{"formula": "amorphous InGaZnO4 (cooled at 3 K/ps)", "case": "Ga atom (bonded to 5 O; 1.66 Å from the defect) at an O vacancy (charge +2; the missing O was bonded to 3 Ga; nearest metals Ga at 1.7 Å, Ga at 2.1 Å, Ga at 2.7 Å, Ga at 2.7 Å and In at 3.3 Å)", "xc": "r²SCAN", "remark": "not checked against measurements; a learned potential made the glass; includes a lasting rearrangement of the glass; without the cell's charged background, about 0.2 eV higher per unit of positive charge; with the core hole its sign may differ", "initial-state Ga 1s binding-energy shift (relative to its element's mean in the defect-free film) [eV]": 0.45, "initial-state Ga 1s binding-energy shift (relative to the same atom without the defect) [eV]": 0.13}